First-principles data

Crystal; Symmetry; Method; Remark; Total energy with respect to the R3̄m structure [meV per atom]
MgGe₂; I4/mmm; PET-MAD-S 1.6 (machine-learned potential); -; 238.2
Hf₄Mo; C2/m; r2SCAN+SOC; doubtful: it includes the strain energy of another functional's geometry; 13.82
SeS₂; Pa3̄; PET-OMat-S (machine-learned potential); doubtful: it includes the strain energy of another functional's geometry; 230.1
CuAu-ordered In₀.₅Ga₀.₅Sb; -; DFT-PBEsol; -; -103.7
PdSe; P6₃/mmc; DFT-HSE06; doubtful: it includes the strain energy of another functional's geometry; -61.87
BS; P63mc; DFT-HSE06; doubtful: it includes the strain energy of another functional's geometry; 1017
Au₂Ag₃; P2/m; DFT (LDA); -; -5.34
NiTe₂; Cmcm; DFT-HSE06; doubtful: it includes the strain energy of another functional's geometry; 41.66
Pt₃Ag₅; P4/mmm; WC; doubtful: it includes the strain energy of another functional's geometry; 24.25
BSe; P6₃/mmc; PET-OMat-S (machine-learned potential); doubtful: it includes the strain energy of another functional's geometry; 1229
ZrTe₂; P6₃/mmc; DFT (LDA); doubtful: it includes the strain energy of another functional's geometry; 91.14